Computed values

| compound | functional | remark | ΔE_seg (reference: most stable solute site in bulk Cu, negative = segregation favored) [eV] |
|---|---|---|---|
| diffusive transport of oxygen along the Σ3[1-10](111) symmetric tilt GB in copper (fcc) | DFT (r2SCAN) | this method missed its lab check | -0.09 |